Sb-doped 4H-SiC (P6₃mc, 3.0×10²¹ cm⁻³, 6.25% of C sites substituted), ordered neutral h-site dopants, 4 Si neighbors, undoped-host lattice (r2SCAN), site sym. 3m, w/o SOC by r2SCAN meta-GGA (remark: not checked against measurements; another form is close in energy, and other methods may prefer it; the valence band edge is ill-defined) → calculated mean energy of the majority-spin Sb p level in the gap (above the valence band edge) 1.06 eV, calculated bottom of the majority-spin Sb p level in the gap (above the valence band edge) 0.54 eV, calculated top of the majority-spin Sb p level in the gap (above the valence band edge) 1.77 eV, filling of the majority-spin Sb p level in the gap 99 %, share on Sb of the majority-spin Sb p level in the gap 42 %